Calculated properties

We ran r2SCAN molecular dynamics on the Si recoil in silicon (Si) (Fd3̄m, cubic) (bonded to 4 Si, 144-atom cell at 0 K, kicked along [-0.49 -1 -0.87], 56° from pointing at a bonded neighbour, on a line that passes 1.4 Å from the Si atom 3.6 Å ahead) (remark: not checked against measurements; may be too low, as the damage wasn't relaxed; from the kinematics of one head-on collision with a free atom) and found that its minimum Xe ion energy to give the threshold recoil (for any lasting damage) is 31.0 eV and its minimum electron energy to give the threshold recoil (for any lasting damage) is 194 keV. When the Si recoil in ordered Si₀.₅Ge₀.₅ (F4̄3m, cubic) (bonded to 4 Ge, 144-atom cell at 0 K, kicked about 3° off [111], 3° from pointing at a bonded neighbour, on a line that passes 0.1 Å from the Ge atom 2.4 Å ahead) is calculated with r2SCAN molecular dynamics (remark: not checked against measurements; from the kinematics of one head-on collision with a free atom), the minimum Xe ion energy to give the threshold recoil (for any lasting damage) is 25.8 eV and the minimum electron energy to give the threshold recoil (for any lasting damage) is 165 keV. When the N recoil in silicon nitride (Si₃N₄) (β-Si3N4 structure, on a threefold axis, bonded to 3 Si, 182-atom cell at 0 K, kicked along [-0.17 -0.01 0.19 -1], 70° from pointing at a bonded neighbour, on a line that passes 1.2 Å from the N atom 3.8 Å ahead) is calculated with r2SCAN molecular dynamics (remark: not checked against measurements; from the kinematics of one head-on collision with a free atom), the minimum Xe ion energy to give the threshold recoil (for any lasting damage) is 43.1 eV and the minimum electron energy to give the threshold recoil (for any lasting damage) is 88.1 keV. We ran r2SCAN molecular dynamics on the O recoil in hafnia (HfO₂) (monoclinic baddeleyite structure, axes a < b < c, β = 99°, bonded to 4 Hf, 192-atom cell at 0 K, kicked along [0.17 -1 0.28], 30° from pointing at a bonded neighbour, on a line that passes 1.1 Å from the Hf atom 1.9 Å ahead) (remark: this method missed its lab check in oxides; from the kinematics of one head-on collision with a free atom) and found that its minimum Xe ion energy to give the threshold recoil (for any lasting damage) is 88.3 eV and its minimum electron energy to give the threshold recoil (for any lasting damage) is 207 keV. We ran r2SCAN molecular dynamics on the C recoil in carbon (C) (Fd3̄m, cubic) (bonded to 4 C, 184-atom cell at 0 K, kicked along [-1 -0.52 -0.09], 43° from pointing at a bonded neighbour, on a line that passes 0.8 Å from the C atom 2.4 Å ahead) (remark: not checked against measurements; from the kinematics of one head-on collision with a free atom) and found that its minimum Xe ion energy to give the threshold recoil (for any lasting damage) is 122 eV and its minimum electron energy to give the threshold recoil (for any lasting damage) is 175 keV.